Mn6GaGe in P-6m2, no. 187
functional: MACE-MPA-0 (machine-learned potential)
volume: 12 Å³/atom

MgHgMn2Te4 in R3m, no. 160
functional: hybrid DFT (HSE06)
remark: not the ground state
volume: 34 Å³/atom